First-principles data

r2SCAN with HSE06 band edges gives Si on Sb's site in Ba3MgSb2O9 [P63/mmc] (in the growth that favours it most) (remark: further charges may be stable) a formation energy with Fermi level in mid gap of 1.52 eV.

DFT (r2SCAN) gives the (10-10) surface of Na6CoS4 [P63mc] (ending in Na over 2 Na) a moment within spheres of topmost atoms (Co) of 2.36 μB.